First-principles data

Crystal & Space group & Case & Functional & Remark & E$_{surf}$ [J m-2] \\
\hline
Fe$_{3}$AlC(0001) surface & R-3m, #166 & - & DFT (r2SCAN) & - & 2.36 \\
La3Au3Sb4 & I-43d & (110) surface & DFT (r2SCAN) & - & 0.92 \\
ordered Mg$_{0.25}$Zn$_{0.75}$S(110) surface & P-43m, #215 & - & r2SCAN+rVV10 & - & 0.70 \\
K$_{3}$GaTe$_{3}$(10-2) surface & P2$_{1}$/c, #14 & - & r2SCAN+rVV10 & - & 0.27 \\
Ba$_{2}$Sb$_{3}$(101) surface & P2$_{1}$/c, #14 & - & r2SCAN+rVV10 & - & 0.57 \\
Pt$_{2}$BiSb(0001) surface & P-6m2, #187 & - & r2SCAN+rVV10 & - & 0.84 \\
L12 Pd$_{3}$Au(110) surface & - & - & RPBE & - & 1.16 \\
Cs$_{2}$Hg$_{3}$Se$_{4}$(123) surface & Ibam, #72 & - & r2SCAN+rVV10 & - & 0.31 \\
Ti$_{6}$Si$_{2}$B(11-21) surface & P-62m, #189 & - & DFT (r2SCAN) & - & 2.35 \\
Pd$_{5}$Bi$_{2}$(20-1) surface & C2/m, #12 & - & DFT (r2SCAN) & - & 0.78 \\
NdGaSb$_{2}$(112) surface & I-42d, #122 & - & DFT (r2SCAN) & - & 0.68 \\
P$_{4}$O$_{3}$S$_{6}$(20-1) surface & P2$_{1}$/m, #11 & - & r2SCAN+rVV10 & - & 0.15 \\
η-Ti$_{3}$NiAl$_{2}$N(110) surface & - & no spin & DFT (r2SCAN) & - & 2.42 \\
Hg$_{8}$Zn$_{3}$ReTe$_{12}$(001) surface & P1, #1 & - & r2SCAN+rVV10 & - & 0.32 \\
FeRh5Al4 & P4/mmm & (111) surface & DFT (r2SCAN) & - & 2.22 \\
Ti$_{3}$NbIn$_{2}$N$_{2}$(01-11) surface & P3m1, #156 & - & DFT-LDA & - & 1.97 \\
KAg$_{2}$Te$_{2}$(103) surface & P2$_{1}$/m, #11 & - & r2SCAN+rVV10 & - & 0.41 \\
Y$_{16}$TaMo$_{15}$O$_{48}$(112) surface & P-1, #2 & - & r2SCAN+U & - & 1.46 \\
Pb8Zr4Ti3SiO24 & I4mm & (100) surface & DFT (r2SCAN) & - & 0.85 \\
MoPt$_{2}$Si$_{3}$(110) surface & Pmc2$_{1}$, #26 & - & DFT (r2SCAN) & - & 1.97 \\
CuZnAuSnSe$_{4}$(101) surface & I-4, #82 & - & r2SCAN+rVV10 & perhaps lowered by a distortion & 0.42 \\
LaPdSn2 & Cmcm & (131) surface & DFT (r2SCAN) & - & 0.77 \\
CsGaH3 & C2/m & (001) surface & DFT (r2SCAN) & - & 0.13 \\
BiSb15Br48 & Cm & (010) surface & r2SCAN+rVV10 & - & 0.20 \\